Computed values

Crystal & Space group & Functional & Result \\
\hline
C$_{14}$H$_{12}$InN$_{5}$O$_{8}$ & #41 & r²SCAN+rVV10 & average Bader charge of In 2.00 e; average Bader charge of C 0.70 e; average Bader charge of O -1.24 e; average Bader charge of N -0.77 e; average Bader charge of H 0.17 e \\
double perovskite ReCoBa$_{2}$O$_{6}$ & - & r²SCAN+U & average Bader charge of Ba 1.60 e; average Bader charge of Co 1.42 e; average Bader charge of Re 2.79 e; average Bader charge of O -1.24 e \\
YbB$_{4}$ & #127 & r2SCAN & average Bader charge of Yb 1.58 e; average Bader charge of B -0.39 e \\
ZnEu & #221 & r2SCAN & average Bader charge of Eu 1.09 e; average Bader charge of Zn -1.09 e \\